amorphous InGaZnO4, O atom (bonded to 2 Ga and 1 Zn; 3.90 Å from the defect) at interstitial H (charge -1; as H on metal; nearest metals Zn at 1.8 Å, In at 2.0 Å, Ga at 2.8 Å, Ga at 3.1 Å and In at 3.2 Å)
functional: DFT-r2SCAN
remark: not checked against measurements; a learned potential made the glass; usually not the lowest form at this charge; without the cell's charged background, about 0.2 eV higher per unit of positive charge; with the core hole its sign may differ
initial-state ΔBE(O 1s) vs. the O mean in the defect-free film: 0.13 eV
change in the atom's initial-state O 1s binding energy on introducing the defect: 0.28 eV